Ba2InTaO6 (space group Fm-3m) by r2SCAN → strain at the best match to 4H-SiC(0001) that keeps its symmetry 4.8 %, smallest cell that fits 4H-SiC(0001) within 2% 172 Å², strain at the best simple match to 4H-SiC(0001) that keeps its symmetry 4.8 %, strain at the best simple match to 4H-SiC(0001) 4.8 %
Y5Hf3N8 (space group R-3m) by r2SCAN → strain at the best match to 4H-SiC(0001) that keeps its symmetry 7.8 %, smallest cell that fits 4H-SiC(0001) within 2% 156 Å², strain at the best simple match to 4H-SiC(0001) that keeps its symmetry 7.8 %, strain at the best simple match to 4H-SiC(0001) 7.8 %
Pb<sub>3</sub>V<sub>2</sub>O<sub>8</sub> (space group R-3m) by r2SCAN → strain at the best match to 4H-SiC(0001) that keeps its symmetry 6.5 %, smallest cell that fits 4H-SiC(0001) within 2% 213 Å², strain at the best simple match to 4H-SiC(0001) that keeps its symmetry 6.5 %, strain at the best simple match to 4H-SiC(0001) 6.5 %
SrPo (space group Fm-3m) by r2SCAN → strain at the best match to 4H-SiC(0001) that keeps its symmetry 9.9 %, smallest cell that fits 4H-SiC(0001) within 2% 230 Å², strain at the best simple match to 4H-SiC(0001) that keeps its symmetry 9.9 %, strain at the best simple match to 4H-SiC(0001) 9.9 %